{"compound": "hexagonal lanthanum oxide", "space_group": "P-3m1", "system": "O interstitial, charge +1, spin 1/2, about Ci symmetry, nucleus: La with 7 O at 2.29 to 2.73 Å, 2.58 Å from the atom with the most spin, mean of 2 alike", "method": "r2SCAN on HSE06 geometries", "remark": "this charge is never the stable one; the isotropic part lacks core polarization", "¹³⁹La Fermi contact hyperfine coupling [MHz]": -7.93, "anisotropic HF constant b of ¹³⁹La (defined by A∥ = a + 2b) [MHz]": 1.60}